Computed values

crystal, system, theory, remark, harmonic wavenumber [cm⁻¹]
amorphous SiO2 surface carrying 4.1 × 10¹⁴ OH/cm², "band of the umbrella of CH3 bonded to C (one mode per cell) at the reacting site after the step O-H* + O-Si(nPr)Cl2* → (O)2Si(nPr)Cl* + HCl (earlier: Si(nPr)Cl3 binds at O-H and loses Cl as HCl), 1.5 nm² supercell", r2SCAN+rVV10, "such values missed their lab check in r2SCAN+rVV10; one small patch, and a learned potential made the glass; the product may have lower forms", 1395